compound	symmetry	method	remark	magnetic moment [μB/atom]	measured
InMo3O6	Cm	r²SCAN	-	0.00	-
Rh5AgSn2	Pbam	r²SCAN	-	0.00	-
AuGa15As15I	Cm	r2SCANh	-	0.00	-
Er3Ni7B2	P63/mmc	r²SCAN	4f moments left out	0.00	saturation moment per atom 1.56 μB (4.2 K, at 7 T)
Ca3Sc8In3S16	R-3m	r²SCAN	-	0.00	-
SrInBS4	I222	HSEsol	-	0.00	-
BeAl2SiP4	I-4	HSE	-	0.00	-
SnGe2O6	P42/mnm	r²SCAN	-	0.00	-
ordered Ta0.5Nb0.5	P4/nmm	r²SCAN	-	0.00	-
TaNiB	Cmcm	r²SCAN	-	0.00	-
KZr4N5	R-3m	GGA-PBEsol	-	0.00	-
NaCa3GeSe3	P-42m	r²SCAN	-	0.00	-
Ba5LaTh25P32	P2/m	GGA-PBEsol	-	0.00	-
Sc2Cr3O12	R-3	r2SCAN+rVV10	-	0.00	-
LiCuGa2O4	P21	HSE	-	0.00	-
Ti6NiSb6	P-62m	r²SCAN	-	0.00	-
In6As2Se5S	Pm	r2SCAN+rVV10	-	0.00	-
Ca3CdS4	Pm-3m	r²SCAN	-	0.00	-
Al4Si2C5	C2/c	r²SCAN	-	0.00	-
RbLa2InGeTe2	P63/mmc	r2SCAN+rVV10	-	0.00	-
SrCa15SmCu31O64	P1	r2SCAN+U	4f moments left out	0.00	-
CuAl2PN4	I-4	r²SCAN	-	0.00	-
La4Si2AsO8Cl	P21/m	r2SCAN+rVV10	-	0.00	-
Cu3SCl2	Imm2	r²SCAN	-	0.00	-